Calculated properties

LDA on r²SCAN+rVV10 geometries predicts that a wurtzite-phase Al₀.₆₇Sc₀.₃₃N (0001) layer between two grounded Ti-terminated TiN (111) contacts (8 cation planes thick, ordered alloy with zigzag chains of the rarer cation, rock-salt TiN strained to fit the film, abrupt single-domain model, with 1/3 N removed and 1/3 O added for each outermost cation at its top interface, polarized toward the top interface) (remark: not checked against measurements; the electrode is strained by up to 5.6%; includes any change in the interface's reconstruction) has an uncorrected N-exchange energy of the interface with respect to the stoichiometric interface, N₂ and O₂ at 0 K of -3.13 eV per N replaced.